Cd$_6$S$_3$Se$_2$Te (space group P31m, trigonal) / PET-OMAD-S (machine-learned potential) (remark: without LO-TO splitting) / highest phonon wavenumber at q = 0 (without LO–TO splitting) 264 cm⁻¹
PbSi$_3$C$_4$ (space group Pmm2, orthorhombic) / GFN1-xTB (tight binding) (remark: without LO-TO splitting) / highest phonon wavenumber at q = 0 (without LO–TO splitting) 808 cm⁻¹
C15 Au$_2$Pb, +3.6% equibiaxial strain in (110) / EAM (force field) (remark: without LO-TO splitting) / highest phonon wavenumber at q = 0 (without LO–TO splitting) 128 cm⁻¹
SrCaSn2O6 (space group I-42m) / SevenNet-l3i5 (machine-learned potential) (remark: without LO-TO splitting) / highest phonon wavenumber at q = 0 (without LO–TO splitting) 717 cm⁻¹